DFT results

| crystal | space group | case | theory | remark | result |
|---|---|---|---|---|---|
| aluminum nitride | - | N vacancy next to a Sc dopant on an Al site (VN–ScAl), defect charge -2, electron spin 1/2, point symmetry ~C1 | r²SCAN on HSE06 geometries | - | sum of Al atomic spin populations 0.43 electrons; sum of N atomic spin populations 0.21 electrons; sum of Sc atomic spin populations 0.36 electrons |
| alpha-aluminum oxide | - | Ni dopant on an Al site (NiAl), q = -1, S = 1, approximate C3 symmetry | DD-PBE0 on HSE06 geometries | - | sum of Al atomic spin populations 0.00 electrons; sum of Ni atomic spin populations 1.75 electrons; sum of O atomic spin populations 0.25 electrons |
| HfO2 | Pca21 | Al on Hf's site next to Ti on Hf's site, charge 0, spin 1/2, about C1 symmetry | r²SCAN on HSE06 geometries | a lower, rearranged state exists; the electron may be partly the host's own | sum of Al atomic spin populations -0.01 electrons; sum of Hf atomic spin populations -0.01 electrons; sum of O atomic spin populations 1.03 electrons; sum of Ti atomic spin populations -0.01 electrons |
| diamond (carbon) | - | substitutional Be next to substitutional Al (BeC–AlC), charge state 0, total spin 1/2, point group approx. Cs | r²SCAN on HSE06 geometries | - | sum of Al atomic spin populations 0.04 electrons; sum of Be atomic spin populations 0.01 electrons; sum of C atomic spin populations 0.95 electrons |
| ordered Hf0.5Zr0.5O2 | Pc, No. 7 | Ga dopant on a Hf site next to an Al dopant on a Zr site (GaHf–AlZr), polar orthorhombic polymorph, (001) planes occupied alternately by hafnium and zirconium, defect with net charge -1, electron spin 1/2 and symmetry close to C1 | r²SCAN on HSE06 geometries | this charge is never the stable one | sum of Al atomic spin populations -0.01 electrons; sum of Ga atomic spin populations 0.00 electrons; sum of Hf atomic spin populations 0.00 electrons; sum of O atomic spin populations 1.03 electrons; sum of Zr atomic spin populations -0.01 electrons |
| hexagonal La2O3 | P-3m1 | Al on La's site next to Ge on La's site, charge 0, spin 1/2, about C1 symmetry | DD-PBE0 on HSE06 geometries | this charge is never the stable one | sum of Al atomic spin populations 0.01 electrons; sum of Ge atomic spin populations 0.50 electrons; sum of La atomic spin populations 0.04 electrons; sum of O atomic spin populations 0.46 electrons |